Crystal & Symmetry & System & lab value & Functional & Remark & Result \\
\hline
tetragonal Cd$_2$OsO$_6$ & P4$_2$/mnm & - & - & r2SCAN meta-GGA & - & net magnetic moment μ 0.00 Bohr magnetons per atom \\
W4Mo5Se6S36 & P3 & (0001) surface, against: water & - & band alignment (HSE06, as a correction to r²SCAN+rVV10) & about 0.4 eV more on a face of like energy & HSE06 driving force for water oxidation at pH 7 0.52 eV \\
RbVN2 & C2/c & - & - & r²SCAN+rVV10 & - & net magnetic moment μ 0.00 Bohr magnetons per atom \\
monoclinic Pb$_2$UO$_5$ & P2$_1$/c & - & - & HSE06+D3 & - & calculated E$_g$ 3.13 eV \\
orthorhombic SnO(SO$_4$) & Pnma & gap: HSE06, wavelength: 589, thickness: 500 & - & an independent-particle absorption spectrum (r²SCAN, shifted to HSE06's gap) & - & calculated absorption onset relative to the band gap 0.52 eV; refractive index n (λ = 589 nm) 1.70; birefringence at 589 nm 0.039 \\
MgZrRh2 & P4/mmm & - & - & r2SCAN meta-GGA & - & ΔE$_f$ -0.82 eV atom⁻¹ \\
tetragonal TiWPd$_6$ & P4/mmm & - & - & r2SCAN meta-GGA & - & net magnetic moment μ 0.00 Bohr magnetons per atom \\
orthorhombic Fe$_2$VSi & Ama2 & neutral missing Fe atom, Fe-rich limit & - & r2SCAN meta-GGA & - & defect formation energy 1.07 eV \\
La2GeO4S & Pbcm & - & - & HSE06 hybrid DFT & - & calculated E$_g$^dir 3.61 eV; calculated E$_g$^SOC 3.59 eV; mass density 5.49 g/cm3; ΔE vs. competing phases 5 meV/atom \\
monoclinic CdGa$_4$S$_7$ & C2 & - & - & r2SCAN meta-GGA & - & ΔE$_f$ -0.82 eV atom⁻¹ \\
triclinic Ti$_5$N$_4$ & P-1 & (110) facet & - & r2SCAN meta-GGA & - & E$_{surf}$ 2.11 J/m^2 \\
rhombohedral InGa$_3$S$_4$ & R3m & spin-restricted & - & r2SCAN meta-GGA & - & ΔE$_f$ -0.74 eV atom⁻¹ \\
orthorhombic Hf$_2$AlGe & Amm2 & (110) facet & - & DFT (PBEsol) & - & E$_{surf}$ 1.77 J/m^2 \\
β-CuI & P-3m1 & - & CuI (sphalerite, F-43m): band gap = 3.06 eV (298 K) & HSE06 hybrid DFT & - & calculated E$_g$ 2.97 eV \\
monoclinic AgSbO$_2$(OH)$_2$ & C2/m & - & - & rev-vdW-DF2 & - & calculated E$_g$^dir 0.65 eV \\
rhombohedral Ti$_2$HgO & R-3m & - & - & r2SCAN meta-GGA & - & ΔE$_f$ -1.38 eV atom⁻¹ \\
Ac12Mg8Ir5 & F-43m & - & - & DFT (PBEsol) & - & K$_0$ 45 GPa \\
Li6Mg6In6Te17Se & P1 & - & - & HSE06 hybrid DFT & - & calculated E$_g$^SOC 2.20 eV \\
HfSnO4 & Pmmm & (310) surface & - & r2SCAN meta-GGA & - & E$_{surf}$ 1.48 J/m^2 \\
monoclinic Rb$_3$Er$_2$SbS$_6$ & C2/m & - & - & r2SCAN meta-GGA & - & mean atomic volume 27.0 Å^3/atom \\
triclinic KHTe$_2$O$_6$F$_2$ & P1 & - & - & HSE06 hybrid DFT & - & calculated E$_g$ 3.32 eV \\
orthorhombic Hf$_3$Pt$_3$CuInSn$_2$ & Imm2 & (010) facet & - & r2SCAN meta-GGA & - & E$_{surf}$ 1.73 J/m^2 \\
Y2Mo3O12 & C2/c & (110) surface & - & r2SCAN meta-GGA & - & E$_{surf}$ 0.51 J/m^2 \\
tetragonal Sc$_4$Ru$_2$ZnGa & P4/mmm & - & - & r2SCAN meta-GGA & - & mass density 6.21 g/cm3; ΔE vs. competing phases 56 meV/atom; cohesive energy E$_c$ 4.70 eV atom⁻¹; density of states at the Fermi level 0.54 per eV per atom \\
Zr4InC2 & P63/mmc & (10-10) surface & - & r2SCAN meta-GGA & - & E$_{surf}$ 1.96 J/m^2 \\
hexagonal YPt$_2$B & P6$_2$22 & (11-22) facet & - & r2SCAN meta-GGA & - & E$_{surf}$ 1.81 J/m^2 \\
triclinic CuHf$_3$V$_8$O$_{24}$ & P-1 & - & - & HSE06 hybrid DFT & - & site magnetic moment (max.) 0.74 μ_B; saturation magnetic polarisation J$_s$ 0.07 T; energy of the lowest non-ferromagnetic order relative to the ferromagnetic state -13 meV per magnetic atom \\
hexagonal Mg$_4$Ge$_2$Te$_3$ & P6$_3$/mmc & - & - & r²SCAN+rVV10 & - & net magnetic moment μ 0.00 Bohr magnetons per atom \\
GeSiO4 & C2 & - & - & r2SCAN meta-GGA & - & elastic shear modulus 34 GPa; E 81 GPa \\
triclinic SrLa$_3$Cr$_2$Ru$_2$O$_{12}$ & P1 & (1-10) facet & - & r2SCAN meta-GGA & - & E$_{surf}$ 1.49 J/m^2 \\
trigonal Ti$_3$Ge$_2$N$_2$ & P-3m1 & (10-12) facet & - & r2SCAN meta-GGA & - & E$_{surf}$ 1.04 J/m^2 \\
orthorhombic NbPS & Immm & (001) facet & - & r²SCAN+rVV10 & - & WF 5.22 eV \\